Calculated properties

InGaZnO4 (amorphous), O atom (neighbours Ga at 1.82 Å (which has 4 O), Zn at 1.95 Å (4 O), Zn at 1.98 Å (4 O), In at 2.48 Å (5 O)), defect-free, melt-quenched sample 4, broadened by 1 eV, energy scale aligned to the experimental peak of ZnO by LAK with a full core hole on r2SCAN geometries (remark: such values missed their lab check; a learned potential made the glass) -> onset of the O K-edge absorption (where the cross-section reaches 0.25 Mb) 532.21 eV, centroid of the O K-edge absorption (over 528 to 548 eV) 538.57 eV, peak energy of the O K-edge absorption (1st of 3 peaks) 535.6 eV, peak energy of the O K-edge absorption (2nd of 3 peaks) 538.3 eV, peak energy of the O K-edge absorption (3rd of 3 peaks) 540.5 eV
non-crystalline In–Ga–Zn oxide with [In]:[Ga]:[Zn] = 5:1:3, O atom (neighbours Ga at 1.84 Å (which has 4 O), In at 2.18 Å (6 O), In at 2.20 Å (6 O), Zn at 2.21 Å (4 O)), defect-free, melt-quenched sample 1, broadened by 1 eV, energy scale aligned to the experimental peak of ZnO by LAK with a full core hole on r2SCAN geometries (remark: such values missed their lab check; a learned potential made the glass) -> onset of the O K-edge absorption (where the cross-section reaches 0.25 Mb) 532.40 eV, centroid of the O K-edge absorption (over 528 to 548 eV) 538.28 eV, peak energy of the O K-edge absorption (1st of 2 peaks) 534.6 eV, peak energy of the O K-edge absorption (2nd of 2 peaks) 539.6 eV